DFT results

With DFT (PBEsol), we obtain for Mn2FeGe3 [#65] a current weighted mean free path at 300 K of 12 nm and a currents spin polarisation towards the majority of 65 %.
With DFT (PBEsol), we obtain for Mn3Co4As [#139] a current weighted mean free path at 300 K of 11 nm and a currents spin polarisation towards the majority of 100 %.